First-principles data

## α-GaN, tungsten substituting for gallium, q = +1, S = 2/2, without phonon–carrier scattering, n_def = 1×10²⁰ cm⁻³
PBEsol (partly with r2SCAN force constants) + T-matrix and Boltzmann transport results
remark: the same calculation in r2SCAN missed its lab check on dopants that give free carriers; leaves out scattering by the defect's spin or reorientation; from a small supercell, whose images affect the defect strongly
average inverse relaxation time for phonon-defect scattering at 1 THz (mass term only): 0.15 ns⁻¹
average inverse relaxation time for phonon-defect scattering at 1.5 THz (mass term only): 0.95 ns⁻¹
average inverse relaxation time for phonon-defect scattering at 2 THz (mass term only): 4.4 ns⁻¹
average inverse relaxation time for phonon-defect scattering at 3 THz (mass term only): 88 ns⁻¹
average inverse relaxation time for phonon-defect scattering at 4 THz (mass term only): 64 ns⁻¹
average inverse relaxation time for phonon-defect scattering at 6 THz (mass term only): 31 ns⁻¹

## monoclinic Ga₂O₃, palladium substituting for gallium, octahedral Ga site, +1 charge state, free-carrier scattering neglected, defect concentration 1×10²⁰ cm⁻³
HSE06 (partly with r2SCAN force constants) + T-matrix and Boltzmann transport results
remark: the same calculation in r2SCAN missed its lab check on dopants that give free carriers; the longest shear waves are probably too slow
average inverse relaxation time for phonon-defect scattering at 1 THz (mass term only): 0.023 ns⁻¹